formula  space group  case  method  remark  energy of substitution [eV]
rhombohedral TlGaF6  R-3  Hg_{Tl}, sublattice concentration 1/4  DFT-LDA  doubtful: it includes the strain energy of another functional's geometry  3.38
tetragonal ZrAuGe2  P4/nmm  Al_{Ge} (next to 4 Ge and 4 Zr), sublattice concentration 1/16  HSE06 hybrid DFT  -  -0.04
trigonal Sn2S3Te  P3m1  Se_{S} (site 3 of 6), sublattice concentration 1/18  r2SCAN+D3(BJ)+SOC  doubtful: it includes the strain energy of another functional's geometry  0.19
aluminum antimonide  -  Hg_{Al}, sublattice concentration 1/27  DFT-LDA  doubtful: it includes the strain energy of another functional's geometry  0.96
tetragonal AgCu2Ga2  P4/mbm  Pt_{Cu}, sublattice concentration 1/12  DFT (PBEsol)  -  -1.19
La6In2NO  Fm-3m  Ge substituting for In, 1 in 8  r2SCAN+SOC  doubtful: it includes the strain energy of another functional's geometry  -0.03
trigonal SrPtIn  P31m  Pb_{In}, sublattice concentration 1/9  PET-MAD-S 1.6 (machine-learned potential)  -  0.26
tetragonal Co2AgS4  I41/amd  Se_{S}, sublattice concentration 1/16  DFT (PBEsol)  -  0.31